According to r2SCAN meta-GGA, GdRu2B2 in Fddd has an energy of formation of -0.59 eV per atom.
At the r2SCANh level, Hg₃BeSe₄ in I-42m, #121 shows a net moment of 0.00 μB per atom.
According to r2SCAN meta-GGA, Ni₅Ir₆ in P-1, #2 has an elongation of the equilibrium shape of 1.033, a flatness of the equilibrium shape of 1.03, a mean surface energy of the equilibrium shape of 2.42 J/m², a formation energy of a 5 nm particle of 0.258 eV per atom and a sphericity of the equilibrium shape of 0.92.
According to r2SCAN meta-GGA, AgIn₃As₂Te₂ in P-4m2, #115 has a shear modulus of 19 GPa and a Young's modulus of 51 GPa.